{"formula": "K2OsRuO6", "sg": "R-3m", "xc": "PET-OMat-S (machine-learned potential)", "bulk modulus [GPa]": 154}
{"formula": "Ti6Ge2Si", "sg": "P31m", "case": "As_{Si} center, 1 in 6", "xc": "r2SCAN+SOC", "average DOS within approximately ±0.4 eV of the Fermi level [states/eV per atom]": 0.608}
{"formula": "HfZrCS", "sg": "R3m", "case": "neutral S vacancy, 28-atom cell, from the pure elements", "xc": "DFT-r2SCAN", "defect formation energy [eV]": 4.65}
{"formula": "Hf3Zr2VN6", "sg": "P4mm", "case": "Vac_{Hf}^0 center (site 3 of 3), 48-atom cell, from the pure elements", "xc": "r2SCAN+rVV10", "remark": "not the ground state; doubtful: it includes the strain energy of another functional's geometry", "defect formation energy [eV]": 3.99}
{"formula": "Cs2AgPbBr6", "sg": "I4/m", "xc": "DFT-r2SCAN", "formation energy per atom [eV atom⁻¹]": -1.41}
{"formula": "Li7NbO6", "sg": "R3", "case": "V_{Li}^0 center (site 3 of 3), 28-atom cell, from the pure elements", "xc": "DFT-r2SCAN", "defect formation energy [eV]": 4.57}
{"formula": "WPt14Pd", "sg": "P4/mmm", "case": "V_{Pt}^0 center (site 5 of 5), 32-atom cell", "xc": "HSEsol", "average DOS within approximately ±0.4 eV of the Fermi level [states/eV per atom]": 0.836}
{"formula": "Mg5Rh4Pt", "sg": "P4/mmm", "xc": "SOGGA", "average DOS within approximately ±0.4 eV of the Fermi level [states/eV per atom]": 0.643}
{"formula": "In6Al2Sb5PAs2", "sg": "Imm2", "xc": "SCAN0", "remark": "doubtful: it includes the strain energy of another functional's geometry", "mixing energy relative to In3AlP3As and In3AlSb3As in the Amm2 structure [meV/atom]": 22.01}
{"formula": "IrCo", "sg": "R-3m", "xc": "PET-OMat-S (machine-learned potential)", "V/N [A^3/atom]": 13.0}
{"formula": "LaY5As3P3", "sg": "Cm", "xc": "DFT-HSE06", "calculated band gap [eV]": 0.00}
{"formula": "kesterite-type CZTSe", "case": "Cu-site vanadium (site 1 of 2), 1 in 8", "xc": "DFT-r2SCAN", "remark": "doubtful: the moment doesn't fit the electron count, so bands are partly filled on this k-mesh", "total spin moment ms of the cell [μB]": 3.189, "largest atomic spin magnetic moment [μB]": 2.482}